Calculated properties

## vacancy on the Si site near the SiO2-on-4H-SiC(1-100) interface, depth 1.1 Å on the 4H-SiC side of interface 2, 3C+1O coordination
HSE06 hybrid DFT results
remark: one site in one model; its rebonding leaves an atom further out short of a bond
net spin moment (charge state -3): 1 μB
shortest distance across the vacancy, O-C (charge state -3): 2.85 Å
largest Hirshfeld spin of one atom, on C (charge state -3): 0.44 μB

## Ga dangling bond with three N back-bonds plus an added S atom near the interface between Si3N4 and the polar faces of GaN, 0.6 Å deep in GaN, interface 1, Ga-face (0001) GaN/Si3N4
HSE06 hybrid DFT results
remark: one site in one model; the passivant also bonds to other atoms; its rebonding leaves an atom further out short of a bond
net spin moment (charge state +1): 0.00 μB
length of the S atom's shortest bond, to N (charge state +1): 1.710 Å
intrinsic atomic orbital (IAO) charge of the S atom (charge state +1): 0.21 e

## interstitial O near the interface of HfO2/SiO2 on Si(001), 2.7 Å into the amorphous SiO2 from interface 2, the first interface of SiO2 with HfO2, bonded to 2 Si at charge -1, bonded to 2 Si at charge -2
HSE06 hybrid DFT results
remark: one site in one model; its rebonding leaves an atom further out short of a bond
net spin moment (charge state -2): 0.00 μB
length of the O atom's shortest bond, to Si (charge state -2): 1.597 Å
intrinsic atomic orbital (IAO) charge of the O atom (charge state -2): -0.93 e

## V_Ga near the HfO2/(110)-oriented GaAs interface, 7.1 Å deep in GaAs at the lower interface 2, GaAs(110)/HfO2, 4 As neighbours
HSE06 hybrid DFT results
remark: one site in one model; the defect moves or rebonds away from this site
net spin moment (charge state +3): 0.00 μB
shortest distance across the vacancy, As-As (charge state +3): 2.47 Å

## H interstitial near the SiO2–Si(111) interface, 0.1 Å from interface 1 in a-SiO2, bonded to 2 Si for q = +1 and to 1 Si for q = -1
HSE06 hybrid DFT results
remark: one site in one model
net spin moment (charge state +1): 0.00 μB
length of the H atom's shortest bond, to Si (charge state +1): 1.631 Å
intrinsic atomic orbital (IAO) charge of the H atom (charge state +1): -0.13 e

## O_N at a two-Si-backed N dangling-bond site near the Si2N2O/Si(001) interface, 4.6 Å into the a-Si2N2O from interface 1
HSE06 hybrid DFT results
remark: one site in one model
net spin moment (charge state 0): 0.00 μB
length of the O atom's shortest bond, to Si (charge state 0): 1.654 Å
intrinsic atomic orbital (IAO) charge of the O atom (charge state 0): -0.89 e

## one B atom on free-standing monolayer h-BN with a 21.8° tilt boundary of pentagons and heptagons, with B-B bonds, TS for traversing the defect, its two faces distinct once relaxed, one named upper by convention
rev-vdW-DF2 on r2SCAN+rVV10 geometries results
remark: bonds of the sheet break open; the top is no saddle, but the path's highest minimum; changing places with one of the sheet's atoms may be far easier
net spin moment: 1 μB

## V_O + S near the interface of a-SiO2 on a-InGaZnO4, 6.4 Å into the a-InGaZnO4 from interface 1
HSE06 hybrid DFT results
remark: one site in one model
net spin moment (charge state +1): 1 μB
length of the S atom's shortest bond, to Ga (charge state +1): 2.338 Å
intrinsic atomic orbital (IAO) charge of the S atom (charge state +1): -0.33 e
largest Hirshfeld spin of one atom, on O (charge state +1): 0.49 μB

## H_i near the a-Al2O3/1L-WSe2 interface, depth 0.4 Å in 1L-WSe2 (from interface 2), 1 O neighbours at q = +1, 1 Al neighbours at q = -1
HSE06+D3(BJ) results
remark: one site in one model; a charge may be bound only by the small cell
net spin moment (charge state 0): 1 μB
length of the H atom's shortest bond, to Se (charge state 0): 1.537 Å
intrinsic atomic orbital (IAO) charge of the H atom (charge state 0): 0.01 e
largest Hirshfeld spin of one atom, on W (charge state 0): 0.61 μB

## V_O near the GeO2/Ge(110) interface, within a-GeO2, 3.3 Å beyond interface 1, first shell of 2 Ge
HSE06 hybrid DFT results
remark: one site in one model
net spin moment (charge state 0): 0.00 μB
shortest distance across the vacancy, Ge-Ge (charge state 0): 2.39 Å

## near-interface V_Mo in a-HfO2/1L MoS2, 3.1 Å deep in single-layer MoS2 (interface 2), S-coordinated site, CN = 6
HSE06+D3(BJ) results
remark: one site in one model; the carrier is trapped on other atoms nearby
net spin moment (charge state +1): 1 μB
shortest distance across the vacancy, S-S (charge state +1): 2.04 Å
largest Hirshfeld spin of one atom, on Mo (charge state +1): 0.59 μB

## oxygen vacancy near the a-La2O3/a-HfO2 interface, within a-HfO2, 3.2 Å beyond interface 1, first shell of 4 Hf
HSE06 hybrid DFT results
remark: one site in one model; the defect moves or rebonds away from this site
net spin moment (charge state +2): 0.00 μB
shortest distance across the vacancy, Hf-Hf (charge state +2): 3.39 Å